[DFT (PBEsol)] IrPt8 (I4/mmm) (remark: without LO-TO splitting): highest Γ-point phonon frequency = 172 cm^-1
[PET-MAD-S 1.6 (machine-learned potential)] CaScSe2 (R-3m) (remark: without LO-TO splitting): highest Γ-point phonon frequency = 238 cm^-1
[MACE-MPA-0+D3(BJ) (machine-learned potential)] CdGa2GeO6 (C2/c) (remark: without LO-TO splitting): highest Γ-point phonon frequency = 763 cm^-1
[PET-MAD-S 1.6 (machine-learned potential)] Ga2Al3As3Sb2 (I-4m2) (remark: without LO-TO splitting): highest Γ-point phonon frequency = 363 cm^-1
[PET-OMat-S+D3(BJ) (machine-learned potential)] In2Ga2AlSb5 (I-4m2) (remark: without LO-TO splitting): highest Γ-point phonon frequency = 317 cm^-1
[DFT (PBEsol)] Hf2NiGe2 (C2/m) (remark: without LO-TO splitting): highest Γ-point phonon frequency = 317 cm^-1
[DFT (PBEsol)] La2Rh2Ga (Cmce) (remark: without LO-TO splitting): highest Γ-point phonon frequency = 243 cm^-1
[r2SCAN meta-GGA] Pt2PdNi6 (P4_2/mnm) (remark: without LO-TO splitting): highest Γ-point phonon frequency = 261 cm^-1
[MEAM (force field)] CrMn2Ni (P4/mmm) (remark: without LO-TO splitting): highest Γ-point phonon frequency = 288 cm^-1
[DFT (PBEsol)] SrLa2Sn2 (P4/mbm) (remark: without LO-TO splitting): highest Γ-point phonon frequency = 146 cm^-1
[rVV10] In2Ga2Se3Te (Pm) (remark: without LO-TO splitting): highest Γ-point phonon frequency = 243 cm^-1
[PET-OMat-S (machine-learned potential)] Ag3Zn3Al (P6_3/m) (remark: without LO-TO splitting): highest Γ-point phonon frequency = 197 cm^-1
[EAM (force field)] Co5PdNi6 (Cmmm) (remark: without LO-TO splitting): highest Γ-point phonon frequency = 306 cm^-1
[r2SCAN meta-GGA] HgGeSe (Pmn2_1) (remark: doubtful: it relaxed to a cell whose proportions differ from the given one's by over 8%; without LO-TO splitting): highest Γ-point phonon frequency = 227 cm^-1
[DFT (PBEsol)] Sr2Bi3 (Immm) (remark: without LO-TO splitting): highest Γ-point phonon frequency = 127 cm^-1
[PET-OMat-S (machine-learned potential)] TiNbMnRu (P4mm) (remark: without LO-TO splitting): highest Γ-point phonon frequency = 330 cm^-1
[MACE-MPA-0+D3(BJ) (machine-learned potential)] Hf4ZrS5Se5 (Cm) (remark: without LO-TO splitting): highest Γ-point phonon frequency = 308 cm^-1
[SevenNet-l3i5 (machine-learned potential)] RuPtNi2Al4 (P4mm) (remark: without LO-TO splitting): highest Γ-point phonon frequency = 378 cm^-1
[PET-MAD-S 1.6 (machine-learned potential)] Nb2PdSi2 (P4/mbm) (remark: without LO-TO splitting): highest Γ-point phonon frequency = 525 cm^-1
[Stillinger-Weber (force field)] Zn5STe4 (Imm2) (remark: without LO-TO splitting): highest Γ-point phonon frequency = 411 cm^-1
[SevenNet-l3i5 (machine-learned potential)] Sr4RhPt (C2/c) (remark: without LO-TO splitting): highest Γ-point phonon frequency = 139 cm^-1
[MACE-MPA-0 (machine-learned potential)] IrZn2Ge (P6_3/mmc) (remark: without LO-TO splitting): highest Γ-point phonon frequency = 229 cm^-1
[PET-OMat-S (machine-learned potential)] Mg3Ir2PtIn3 (P-62m) (remark: without LO-TO splitting): highest Γ-point phonon frequency = 297 cm^-1
[PET-OMat-S (machine-learned potential)] VFe2Pt3 (P4/mmm) (remark: without LO-TO splitting): highest Γ-point phonon frequency = 272 cm^-1